Computed values

| Formula | Space group | Case | Method | Remark | Result |
|---|---|---|---|---|---|
| cubic Mg₃CdTe₄ | P4̄3m, cubic | palladium substitutional on magnesium, ordered compound, μ_i set to the pure elements | HSE06 | a hybrid suits this metal reservoir poorly; not checked against measurements | formation energy with Fermi level in mid gap 2.54 eV; most stable charge with Fermi level in mid gap -1 e; formation energy with Fermi level at valence band top (charge +1) 2.27 eV; formation energy with Fermi level at valence band top (charge 0) 2.67 eV; formation energy with Fermi level at valence band top (charge -1) 3.92 eV; formation energy with Fermi level at valence band top (charge -2) 6.33 eV |
| PbZrO3 | Pbam | Fe on Pb's site, on the 4g site with 4 O neighbours at a mean 2.50 Å, with the pure elements as reservoirs | r²SCAN with HSE06 band edges | not checked against measurements | formation energy with Fermi level in mid gap 0.99 eV; most stable charge with Fermi level in mid gap 0.00 e |
| hexagonal CdS | - | iridium substitutional on cadmium, using elemental reference phases for the atomic chemical potentials | rev-vdW-DF2 with HSE06 band edges | not checked against measurements | formation energy with Fermi level in mid gap 3.44 eV; most stable charge with Fermi level in mid gap 1 e |
| ceria (CeO2) | Fm-3m | Au on Ce's site, with the pure elements as reservoirs | rev-vdW-DF2 with HSE06 band edges | not checked against measurements | formation energy with Fermi level in mid gap 12.00 eV; most stable charge with Fermi level in mid gap -1 e |
| zircon-type ZrSiO₄ | - | sulfur substitutional on oxygen, using elemental reference phases for the atomic chemical potentials | HSE06 | not checked against measurements | formation energy with Fermi level in mid gap 5.34 eV; most stable charge with Fermi level in mid gap 0.00 e; formation energy with Fermi level at valence band top (charge +4) -1.14 eV; formation energy with Fermi level at valence band top (charge +2) 1.78 eV; formation energy with Fermi level at valence band top (charge 0) 5.34 eV |
| zincblende InSb | - | silver interstitial, using elemental reference phases for the atomic chemical potentials | rev-vdW-DF2 with HSE06 band edges | an unsure finite-size correction; a lower state may be missing; not checked against measurements | formation energy with Fermi level in mid gap 0.73 eV; most stable charge with Fermi level in mid gap 1 e |
| cubic MgZn₃Se₄ | P4̄3m, cubic | cadmium substitutional on magnesium, ordered compound, μ_i set to the pure elements | r²SCAN with HSE06 band edges | not checked against measurements | formation energy with Fermi level in mid gap 1.41 eV; most stable charge with Fermi level in mid gap 0.00 e |
| tetragonal Al₂SbAs | P4̄m2, tetragonal | zirconium substitutional on aluminum, ordered compound, μ_i set to the pure elements | r²SCAN+rVV10 with HSE06 band edges | not checked against measurements | formation energy with Fermi level in mid gap 0.64 eV; most stable charge with Fermi level in mid gap 1 e |